With MACE-MPA-0+D3(BJ) (machine-learned potential), we obtain for CrIn₂O₆ (P3̄1m) a min. optical phonon freq. at Γ (imag. as negative) of 50.34 cm^-1.
Calculations on ordered W₀.₅Mo₀.₅Te₂ (P6̄m2) (+0.5% isotropic strain within the (0001) plane) with optB88-vdW yield a min. optical phonon freq. at Γ (imag. as negative) of 19.47 cm^-1.
With r²SCAN, we obtain for HgZn2SeTe2 (P3m1) (+4.5% biaxial strain in the (10-10) plane) a min. optical phonon freq. at Γ (imag. as negative) of 28.20 cm^-1.
Calculations on osbornite (NTi) (uniaxial strain ∥ [001]: +2%) with MEAM (force field) yield a min. optical phonon freq. at Γ (imag. as negative) of 478.1 cm^-1.